We ran DFT (r2SCAN) on NiGeO3 (11-20) [R-3] (9.9 Å film) and found that its electron affinity (EA) is 5.19 eV.

We ran rev-vdW-DF2 on a slab model of the (11-20) surface of HfTe (about 7 Å thick) and found that its electron affinity (EA) is 3.71 eV.

We ran hybrid DFT (HSE06) on an ultrathin sheet of TlAsS2 [P-1] (2 layers) and found that its electron affinity (EA) is 3.33 eV.

We ran DFT (PBEsol) on double perovskite Sr2YSbO6 (010) (5.9 Å film) and found that its electron affinity (EA) is 2.65 eV.

We ran DFT (LDA) on an ultrathin sheet of LaAt3 [Cmcm] (1 layer) and found that its electron affinity (EA) is 3.93 eV.

We ran DFT (LDA) on an ultrathin sheet of YInI6 [C2] (3 layers) and found that its electron affinity (EA) is 5.01 eV.

We ran DFT (LDA) on NbN (110) [I4_1md] (5.1 Å film) and found that its electron affinity (EA) is 3.23 eV.

When CaIr2O6 (11-20) [P-31m] (10.5 Å film) is calculated with DFT (r2SCAN), the electron affinity (EA) is 5.59 eV.

When a slab model of the (010) surface of Cd4ZnS5 (about 10 Å thick ({110} on the underlying cubic axes), with O for the outermost S) is calculated with hybrid DFT (HSE06), the electron affinity (EA) is 3.98 eV.

When the (010) surface of EuCl2 [Pnma] (8.8 Å film) is calculated with HSE03, the electron affinity (EA) is 2.10 eV.

When Li2BaSiTe4 (100) [I-42m] (7.5 Å film) is calculated with hybrid DFT (HSE06), the electron affinity (EA) is 3.65 eV.

When AgCdInSe3 (010) [Cm] (6.4 Å film) is calculated with DFT (PBEsol), the electron affinity (EA) is 4.34 eV.

We ran HISS on BaMg2O3 (100) [Immm] (5.3 Å film) and found that its electron affinity (EA) is 1.63 eV.

When tetragonal YNbO4 (001) (5.4 Å film) is calculated with hybrid DFT (HSE06), the electron affinity (EA) is 2.38 eV.

When the (11-20) surface of MgPbSnS3 [P3m1] (4.0 Å film) is calculated with DFT (PBEsol), the electron affinity (EA) is 2.86 eV.

When TlTaSe3 (001) [Pnma] (22.1 Å film) is calculated with DFT (r2SCAN), the electron affinity (EA) is 4.76 eV.

We ran r2SCAN+rVV10 on CaSn2Te3 (10-10) [P-3m1] (7.7 Å film) and found that its electron affinity (EA) is 4.26 eV.

When MgHg4Se5 (100) [I-4m2] (8.7 Å film) is calculated with AM05, the electron affinity (EA) is 4.31 eV.

We ran DFT (PBEsol) on the (11-20) surface of YScCSe [R3m] (3.6 Å film) and found that its electron affinity (EA) is 2.41 eV.

Measurements on CeO2 (Fm-3m) find an electron affinity of 4 eV (from conduction band minimum versus vacuum). When the (311) surface of ceria (CeO2) [Fm-3m] (9.8 Å film) is calculated with DFT (PBEsol), the electron affinity (EA) is 3.38 eV.

We ran DFT (PBEsol) on a slab model of the (010) surface of TlCdSb (about 10 Å thick) and found that its electron affinity (EA) is 3.86 eV.

We ran HISS+SOC on the (010) surface of HfSn2GeO8 [Cmmm] (10.0 Å film) and found that its electron affinity (EA) is 5.06 eV.

We ran DFT (PBEsol) on the (010) surface of SnBiSe3 [P21/m] (8.1 Å film) and found that its electron affinity (EA) is 4.28 eV.

When CuBiS2 (010) [Fdd2] (9.7 Å film) is calculated with optB88-vdW (remark: doubtful: the cells may differ in a second way, such as a distortion that only some of them made, so their differences needn't come from the stated change), the electron affinity (EA) is 3.93 eV.

When CdGa2SnO6 (001) [C2/c] (8.3 Å film) is calculated with DFT (PBEsol), the electron affinity (EA) is 5.45 eV.

When rock-salt SrS (110) [Fm-3m] (8.4 Å film) is calculated with hybrid DFT (HSE06), the electron affinity (EA) is 1.67 eV.

We ran DFT (LDA) on an ultrathin sheet of SnSSe [P6_3mc] (3 layers) (remark: doubtful) and found that its electron affinity (EA) is 6.16 eV.

When Sr3Bi2 (10-11) [R-3c] (10.4 Å film) is calculated with SCAN+rVV10, the electron affinity (EA) is 2.81 eV.

When the (11-20) surface of HgSbP [P3m1] (5.8 Å film) is calculated with N12-SX (remark: doubtful: this k-mesh is coarse for a metal), the electron affinity (EA) is 3.48 eV.

When the (010) surface of RbSnCl3 [Amm2] (11.4 Å film) is calculated with rev-vdW-DF2 (remark: doubtful: the cells may differ in a second way, such as a distortion that only some of them made, so their differences needn't come from the stated change), the electron affinity (EA) is 3.17 eV.

When a sheet of BiSbTe2Se is calculated with PBEsol+D3, the electron affinity (EA) is 4.57 eV.

We ran hybrid DFT (HSE06) on CdSn2Te3 (100) [I4/mmm] (4.4 Å film) (remark: doubtful: this k-mesh is coarse for a metal) and found that its electron affinity (EA) is 3.86 eV.